First-principles data

Task: estimate the Boltzmann transport with scattering in proportion to the density of states (r2SCAN's bands fitted to HSE06's, with spin-orbit coupling) result for Ca2FePdH6 [Fm-3m] (temperature: 600, bands: hse06, doping: 21).
Answer: thermopower at 600 K for electron doping of 10²¹ cm⁻³ in the DOS scattering model -90 μV K⁻¹ and Seebeck coefficient at 600 K and a hole concentration of 10²¹ cm⁻³ with a scattering rate proportional to the density of states 208 μV K⁻¹

Q: What does Boltzmann transport with scattering in proportion to the density of states (r2SCAN's bands fitted to HSE06's, with spin-orbit coupling) give for tetraarsenic trisulfide (As₄S₃) [R3m] (temperature: 600, bands: hse06, doping: 21)?
A: The thermopower at 600 K for electron doping of 10²¹ cm⁻³ in the DOS scattering model is -33 μV K⁻¹ and the Seebeck coefficient at 600 K and a hole concentration of 10²¹ cm⁻³ with a scattering rate proportional to the density of states is 91 μV K⁻¹.

Q: What does Boltzmann transport with scattering in proportion to the density of states (r2SCAN's bands fitted to HSE06's, without spin-orbit coupling) give for LiCuSc2O2Se2 [P-4m2] (temperature: 600, bands: hse06, doping: 21)?
A: The thermopower at 600 K for electron doping of 10²¹ cm⁻³ in the DOS scattering model is -119 μV K⁻¹ and the Seebeck coefficient at 600 K and a hole concentration of 10²¹ cm⁻³ with a scattering rate proportional to the density of states is 141 μV K⁻¹.

Task: estimate the Boltzmann transport with scattering in proportion to the density of states (r2SCAN's bands fitted to HSE06's, with spin-orbit coupling) result for Cu16O7 [I-43m] (temperature: 600, bands: hse06, doping: 21).
Answer: thermopower at 600 K for electron doping of 10²¹ cm⁻³ in the DOS scattering model -97 μV K⁻¹ and Seebeck coefficient at 600 K and a hole concentration of 10²¹ cm⁻³ with a scattering rate proportional to the density of states 42 μV K⁻¹